First-principles data

[PET-OMat-S+D3(BJ) (machine-learned potential)] Mg2ZnN2 (space group I4/mmm, tetragonal), (110) face, 8.8 Å thick layer: surface energy σ = 1.0 J/m^2
[DFT (LDA)] NaSe (space group P63/mmc): volume = 24 A^3/atom
[DFT-PBEsol] Ba2Ru7O18 (space group P-1), Sn substituting for Ru (site 4 of 4), 1 in 7 (remark: doubtful): substitution energy = -1.4 eV
[r2SCAN+SOC] La5Zn2Sn (space group I4/mcm), neutral La vacancy (14-fold site), 32-atom cell, from the pure elements (remark: doubtful: it includes the strain energy of another functional's geometry): energy of formation = 1.7 eV
[vdW-DF-cx] Sr5Zn6 (space group C2/m): electronic DOS in a window of about ±0.4 eV centered on the Fermi energy = 0.805 states/eV per atom
[DFT-HSE06] Ta4SnC2P (space group P-6m2, hexagonal) (remark: doubtful: it includes the strain energy of another functional's geometry): formation enthalpy = -0.7 eV/atom
[DFT-r2SCAN] Cu2In2SiGeSe8 (space group C2, monoclinic): harmonic mean of the directional hole effective masses = 0.400 m_e, mixing enthalpy with respect to I-4 CuInSiSe4 and I-4 CuInGeSe4 = 0.578 meV atom⁻¹
[r2SCAN+SOC] SbTe5 (space group P2/m): electronic DOS in a window of about ±0.4 eV centered on the Fermi energy = 0.419 states/eV per atom
[DFT-HSE06] HgZn3S3Se (space group R3m), neutral Hg-on-S antisite (site 3 of 3), 32-atom cell, from the pure elements: energy of formation = 3.4 eV
[DFT-r2SCAN] D022 NbPd3 (space group I4/mmm, tetragonal), niobium-site yttrium, 1 in every 9 substituted: electronic DOS in a window of about ±0.4 eV centered on the Fermi energy = 0.444 states/eV per atom
[DFT-r2SCAN] BaGaSnH (space group P3m1), As substituting for Sn, 1 in 9 (remark: doubtful): substitution energy = -0.3 eV
[v2-sregTM] TiMoCN (space group P63mc, hexagonal), nitrogen-site sulfur, 1 in every 8 substituted: electronic DOS in a window of about ±0.4 eV centered on the Fermi energy = 0.551 states/eV per atom, spin polarization near the Fermi level = 1.62 %, total spin moment ms of the cell = 6.213 Bohr magnetons, maximum site-projected spin moment = 0.498 Bohr magnetons
[DFT-PBEsol] Cu2O (space group Cmcm, orthorhombic), (100) face, 5.5 Å thick layer: surface energy σ = 1.0 J/m^2
[HSE12] BaPt2GeBi (space group P21/m), (010) surface, 9.3 Å film (remark: doubtful: it includes the strain energy of another functional's geometry): surface energy σ = 0.7 J/m^2
[DSH] Cs2RbGaF6 (space group Fm-3m, cubic): computed widest band gap in the vicinity of the Fermi level = 12.31 eV, computed energy separation between the highest filled and lowest empty states = 12.31 eV
[DFT-HSE06] A15 V3Ir (space group Pm-3n, cubic): electronic DOS in a window of about ±0.4 eV centered on the Fermi energy = 0.412 states/eV per atom